tetragonal TaMn2Pt9(113) surface (space group P4/mmm) / DFT-r2SCAN / adsorption energy of CO by r2SCAN -1.97 eV / adsorption energy of C by r2SCAN 1.57 eV / adsorption energy of C less that of CO by r2SCAN 3.54 eV
Zr3N (space group P63/mmc), (0001) surface, slab: large / DFT-r2SCAN / adsorption energy of CO by r2SCAN -3.668 eV
hexagonal Zr5Pt3 (space group P6_3/mcm) / DFT-r2SCAN (remark: −3.79 eV on another face) / adsorption energy of CO by r2SCAN -3.028 eV
tetragonal SrPd4Si4 (space group I4/m) / DFT-r2SCAN (remark: −0.55 eV on another face) / adsorption energy of CO by r2SCAN -1.17 eV